LiCoCrO$_{3}$(PO$_{4}$) (P1) | r²SCAN+U (remark: the magnetic order is undecided) | largest atomic moment: 2.56 μB | magnetisation: 0.23 T | lead of parallel spins over the best other order: -0.3 meV per magnetic atom